r2SCAN predicts that an interstitial W atom (W_i) in ZnSe has a dNN(W–Zn) at q = +3 of 2.74 Å, a dNN(W–Zn) at q = +2 of 2.59 Å, a dNN(W–Zn) at q = +1 of 2.56 Å and a dNN(W–Zn) at q = 0 of 2.56 Å. DD-RSH-CAM gives an interstitial W atom (W_i) in ZnTe a dNN(W–Zn) at q = +3 of 2.89 Å, a dNN(W–Zn) at q = +2 of 2.72 Å, a dNN(W–Zn) at q = +1 of 2.68 Å, a dNN(W–Zn) at q = 0 of 2.69 Å and a dNN(W–Zn) at q = -2 of 2.55 Å.